Computed values

Within PBEsol, RuNiSi2 (space group P4/mmm) is found to have an E_f of -0.54 eV per atom.

Within r2SCAN, trigonal intermetallic Ir₂CuAl (space group P3m1) is found to have a minimum optical phonon frequency ω_min at the Γ point (imaginary modes negative) of 87.50 1/cm.